crystal & space group & case & theory & remark & isotropic ⁷³Ge hyperfine constant [MHz] & ⁷³Ge dipolar hyperfine constant T (A∥ = a_iso + 2T) [MHz] \\
\hline
diamond-cubic Ge & #227 & (V(Ge)–In(Ge)) defect complex, at the measured lattice, charge 0, spin 1/2, about C2h symmetry, nucleus: Ge with 3 Ge at 2.46 to 2.50 Å and 1 In at 2.87 Å, with the most spin, mean of 2 alike & DFT-HSE06 & probably depends on the cell's size; sensitive to the k-mesh; rough, as it's sensitive to the k-mesh; the isotropic part lacks core polarization & -97.6 & -7.67 \\
zinc-blende Si0.5Ge0.5 & - & Fe(Si) defect, an ordered alloy, charge -2, spin 2, about Td symmetry, nucleus: Ge with 4 Si at 2.40 Å, 8.21 Å from the atom with the most spin, mean of 24 alike & r2SCAN on HSE06 geometries & the isotropic part lacks core polarization & 0.93 & -0.01 \\
tetragonal GeO2 & - & Hg(Ge) defect, charge 0, spin 1, about D2h symmetry, nucleus: Ge with 6 O at 1.84 to 1.91 Å, 3.49 Å from the atom with the most spin, mean of 4 alike & PBEsol on HSE06 geometries & the isotropic part lacks core polarization & -0.88 & -0.19 \\
α-Al2O3 & - & (Ge(Al)–Ge(Al)) defect complex, charge -1, spin 1/2, about C1 symmetry, nucleus: Ge with 6 O at 1.90 to 2.14 Å, part of the defect and with the most spin & DFT-HSE06 & this charge is never the stable one; the isotropic part lacks core polarization & -1513 & -2.97 \\
hexagonal La2O3 & P-3m1 & Ge on La's site next to a vacancy of O, charge 0, spin 1/2, on the O site with 4 La at a mean 2.39 Å, about Cs symmetry, nucleus: Ge with 2 O at 1.91 Å, part of the defect and with the most spin & PBEsol on HSE06 geometries & this charge is never the stable one; the isotropic part lacks core polarization & -10.1 & -21.5 \\
cubic Y2O3 & #206 & (O(i)–Ge(Y)) defect complex, charge +2, spin 1/2, on the Y site with 6 O at a mean 2.28 Å, about C1 symmetry, nucleus: Ge with 5 O at 1.80 to 1.97 Å, part of the defect, 3.09 Å from the atom with the most spin & PBEsol on HSE06 geometries & the isotropic part lacks core polarization & 2.27 & -0.08 \\